Simulation summary

Within DFT-r2SCAN, Ba₂Cu₂PSbF₂ (P4mm) is found to have a mass per unit volume of 5.812 g/cc, a mean nearest-neighbour distance of 2.521 angstrom, a lattice constant a of 4.234 angstrom, a length of lattice vector c of 9.442 angstrom and a mean distance between the phosphorus site and the 4 closest atoms of 2.356 angstrom.
Within DFT-PBEsol, NiRhCu₃ (Imm2) is found to have an E_f of 0.04 eV/atom.
Within r2SCAN50, InAl₅As₃P₃ (P3m1) (under an applied pressure of 1.5 GPa) is found to have a computed band gap Eg of 3.34 eV.
C₂H₁₂F₆N₆Ti (C2/m) (biaxially strained by -1.2% in the (001) plane) was studied in r2SCAN0, where its computed band gap Eg equals 5.43 eV.
Within DFT-r2SCAN, Li₃BiO₄ (P2/c) is found to have a conduction-band effective mass of 0.55 m_e.
Within DFT-r2SCAN, TiAl₃Cu₁₂ (Fmm2) (+1% axial strain along [100] at fixed cross-section) is found to have a N(E) within ~0.4 eV of EF of 0.300 states/eV per atom, an energy difference ΔE with respect to the unstrained lattice of 0.913 meV per atom and a σ (uniaxial, tension positive) of 2.716 GPa.
Cs₂TaOI₅ (I4mm) was studied in evGW0@PBEsol, where its computed band gap Eg equals 3.32 eV.
Within DFT-HSE06, CdCoSe2 (P-4m2) (remark: not the ground state) is found to have a magnetic moment of 0.75 μ_B/atom.
Within PET-OMat-S (machine-learned potential), MgCdHg₂Te₄ (P3m1) is found to have a second-order elastic constant C44 of 10.86 GPa, a Poisson's ratio (Voigt–Reuss–Hill average) of 0.328, a vL (polycrystal) of 2.860 km s⁻¹, a shear sound speed (polycrystalline) of 1.448 km s⁻¹ and a Debye temperature from elastic wave velocities of 146.1 K.
Within DFT-HSE06, CsFeF₆ (R3̄m) is found to have a computed band gap Eg of 3.59 eV.
Cu₂ZnTiS₄ (I4̄) was studied in DFT-HSE06, where its mass per unit volume equals 3.976 g/cc, its mean nearest-neighbour distance equals 2.300 angstrom, its lattice constant a equals 5.371 angstrom, its length of lattice vector c equals 10.67 angstrom and its mean distance between the titanium site and the 4 closest atoms equals 2.279 angstrom.
Li₂TlICl₂ (I4̄2m) was studied in DD-PBE0, where its computed minimum vertical band gap equals 4.995 eV.